First-principles data

Q: What does HSE06 hybrid DFT give for the complex formed by S on a lattice site and Zn on a lattice site in diamond cubic Si (Fd-3m) (charge +1, spin 1/2, about Cs symmetry, nucleus: S with 3 Si at 2.34 to 2.35 Å and 1 Zn at 2.59 Å, part of the defect, 4.03 Å from the atom with the most spin) (remark: probably depends on the cell's size)?
A: The ³³S nuclear quadrupole coupling constant is 17.2 MHz, the quadrupolar asymmetry parameter η_Q is 0.01, the spin-up minus spin-down electron count in the atom's Voronoi cell is 0.005 electrons, the p contribution to the site's PAW-sphere spin magnetisation is 0.002 electrons and the integrated d spin density inside the atomic PAW sphere is 0.001 electrons.